Simulation summary

| compound | symmetry | system | theory | density of states within about 0.4 eV of the Fermi level [states/eV per atom] |
|---|---|---|---|---|
| Pt1 Si3 Y2 | Fmmm, #69 | neutral yttrium-site vacancy (V_Y) (next to 4 Pt and 8 Si), 24-atom simulation cell | DFT-PBEsol | 0.347 |